DFT results

LAK + Boltzmann transport with a constant mean free path predicts that alpha-Ti$_2$Be$_{17}$ (r2SCAN-relaxed structure) (remark: the same calculation in r2SCAN missed its lab check) has an apparent carrier density from the size of the mean Hall coefficient at 295 K of 1.98 ×10²² cm⁻³ and a Hall mobility at 295 K per nm of mean free path of 1.79 cm²/(V s).
r2SCAN + Boltzmann transport with a constant mean free path predicts that ScNiGa$_2$ (Cmcm, no. 63) (after r2SCAN structural relaxation, unit cell with a < c < b) (remark: this method missed its lab check) has an apparent carrier density from the size of the mean Hall coefficient at 295 K of 1.81 ×10²² cm⁻³ and a Hall mobility at 295 K per nm of mean free path of 2.22 cm²/(V s).
r2SCAN + Boltzmann transport with a constant mean free path gives Zr$_5$Sb$_3$P (P6$_3$/mcm, no. 193) (r2SCAN-relaxed structure) (remark: this method missed its lab check) an apparent carrier density from the size of the mean Hall coefficient at 295 K of 1.07 ×10²² cm⁻³ and a Hall mobility at 295 K per nm of mean free path of 3.01 cm²/(V s).
LAK + Boltzmann transport with a constant mean free path gives damiaoite (PtIn$_2$) (r2SCAN-relaxed structure) (remark: the same calculation in r2SCAN missed its lab check) an apparent carrier density from the size of the mean Hall coefficient at 295 K of 9.56 ×10²² cm⁻³ and a Hall mobility at 295 K per nm of mean free path of 0.682 cm²/(V s).
r2SCAN + Boltzmann transport with a constant mean free path predicts that Sc$_2$Ru$_{12}$P$_7$ (P$\bar{6}$, no. 174) (r2SCAN-relaxed structure) (remark: this method missed its lab check; so anisotropic that a polycrystal's value can lie far from the mean) has an apparent carrier density from the size of the mean Hall coefficient at 295 K of 1.18 ×10²² cm⁻³ and a Hall mobility at 295 K per nm of mean free path of 1.96 cm²/(V s).
HSE06 + Boltzmann transport with a constant mean free path predicts that AlB2-type CaGa$_2$ (P6/mmm, no. 191) (r2SCAN-relaxed structure) (remark: the same calculation in r2SCAN missed its lab check; the lattice has imaginary phonons at 295 K in one or more functionals) has an apparent carrier density from the size of the mean Hall coefficient at 295 K of 2.06 ×10²² cm⁻³ and a Hall mobility at 295 K per nm of mean free path of 1.85 cm²/(V s).
r2SCAN + Boltzmann transport with a constant mean free path predicts that BaGe$_3$ (P6$_3$/mmc, no. 194) (r2SCAN-relaxed structure) (remark: this method missed its lab check; so anisotropic that a polycrystal's value can lie far from the mean) has an apparent carrier density from the size of the mean Hall coefficient at 295 K of 0.602 ×10²² cm⁻³ and a Hall mobility at 295 K per nm of mean free path of 5.86 cm²/(V s).
LAK + Boltzmann transport with a constant mean free path predicts that Y$_3$Os$_8$B$_6$ (Fmmm, no. 69) (r2SCAN-relaxed structure, a < b < c) (remark: the same calculation in r2SCAN missed its lab check) has an apparent carrier density from the size of the mean Hall coefficient at 295 K of 2.37 ×10²² cm⁻³ and a Hall mobility at 295 K per nm of mean free path of 1.62 cm²/(V s).
r2SCAN + Boltzmann transport with a constant mean free path predicts that NbNiSi (Pnma, no. 62) (geometry optimized at the r²SCAN level, axis convention b < a < c) (remark: this method missed its lab check; the bands' parts of the mean Hall coefficient nearly cancel, so unequal scattering could change even its sign) has an apparent carrier density from the size of the mean Hall coefficient at 295 K of 3.80 ×10²² cm⁻³ and a Hall mobility at 295 K per nm of mean free path of 0.918 cm²/(V s).
PBEsol + Boltzmann transport with a constant mean free path gives fluorite-type ScH2 (Fm-3m) (r2SCAN structure) (remark: the same calculation in r2SCAN missed its lab check) an apparent carrier density from the size of the mean Hall coefficient at 295 K of 22.2 ×10²² cm⁻³ and a Hall mobility at 295 K per nm of mean free path of 0.223 cm²/(V s).
HSE06 + Boltzmann transport with a constant mean free path predicts that LaMgSi2 (I41/amd) (r2SCAN structure) (remark: the same calculation in r2SCAN missed its lab check; so anisotropic that a polycrystal's value can lie far from the mean) has an apparent carrier density from the size of the mean Hall coefficient at 295 K of 1.89 ×10²² cm⁻³ and a Hall mobility at 295 K per nm of mean free path of 1.01 cm²/(V s).
LAK + Boltzmann transport with a constant mean free path gives Na$_5$Sn$_2$ (R$\bar{3}$m, no. 166) (r2SCAN-relaxed structure) (remark: the same calculation in r2SCAN missed its lab check) an apparent carrier density from the size of the mean Hall coefficient at 295 K of 0.850 ×10²² cm⁻³ and a Hall mobility at 295 K per nm of mean free path of 2.08 cm²/(V s).
LAK + Boltzmann transport with a constant mean free path gives K$_2$Hg$_7$ (P$\bar{3}$m1, no. 164) (r2SCAN-relaxed structure) (remark: the same calculation in r2SCAN missed its lab check) an apparent carrier density from the size of the mean Hall coefficient at 295 K of 5.60 ×10²² cm⁻³ and a Hall mobility at 295 K per nm of mean free path of 0.412 cm²/(V s).
r2SCAN + Boltzmann transport with a constant mean free path predicts that NbBe3 (R-3m) (r2SCAN structure) (remark: this method missed its lab check) has an apparent carrier density from the size of the mean Hall coefficient at 295 K of 1.49 ×10²² cm⁻³ and a Hall mobility at 295 K per nm of mean free path of 2.19 cm²/(V s).
r2SCAN + Boltzmann transport with a constant mean free path gives V$_3$GeN (Cmcm, no. 63) (after r2SCAN structural relaxation, unit cell with a < c < b) (remark: this method missed its lab check; a lower, magnetic state may exist) an apparent carrier density from the size of the mean Hall coefficient at 295 K of 5.48 ×10²² cm⁻³ and a Hall mobility at 295 K per nm of mean free path of 0.970 cm²/(V s).
r2SCAN + Boltzmann transport with a constant mean free path gives NbRh$_3$ (P6$_3$/mmc, no. 194) (r2SCAN-relaxed structure) (remark: this method missed its lab check; may not be converged) an apparent carrier density from the size of the mean Hall coefficient at 295 K of 3.72 ×10²² cm⁻³ and a Hall mobility at 295 K per nm of mean free path of 1.82 cm²/(V s).